Calculations on interstitial C near the interface of SiO2 on the polar faces of 4H-SiC (1.0 Å into the amorphous SiO2 from interface 1, the Si face, (0001), of 4H-SiC against SiO2, bonded to 1 H + 1 O + 1 Si at charge +2, bonded to 1 O + 3 Si at charge -2) with HSE06 (remark: one site in one model; one charge is only metastable; the defect moves or rebonds away from this site; this method missed its lab check; includes rebonding) yield a vertical charge transition level (charge +1 to 0) above the valence-band maximum of 4H-SiC of 2.03 eV, a reorganisation energy released in charge state 0 after vertical charge transition from +1 of 2.15 eV and a configuration-coordinate difference ΔQ between the +1 and 0 charge states of 3.8 amu^½ Å.